Crystal; Symmetry; Case; Method; Voronoi spin population of the atom [electrons]
monoclinic HfO2; P21/c; Nb on Hf's site next to a vacancy of O, charge -2, spin 1/2, on the O site with 4 Hf at a mean 2.20 Å, about C1 symmetry, nucleus: Nb with 6 O at 2.08 to 2.36 Å, part of the defect and with the most spin; PBEsol on HSE06 geometries; 0.652